First-principles data

At the DFT (r2SCAN) level, Hf3Ge2 (P4/mbm, tetragonal) (+1.2% uniaxial strain along [110]) shows a density of states within about 0.2 eV of the Fermi level of 0.602 states/eV per atom, an energy relative to the unstrained cell of 1.637 meV/atom and a uniaxial stress, positive in tension of 2.357 GPa.
According to DFT (r2SCAN), Si2CGe (P3m1, trigonal) has a density of states within about 0.2 eV of the Fermi level of 0.229 states/eV per atom.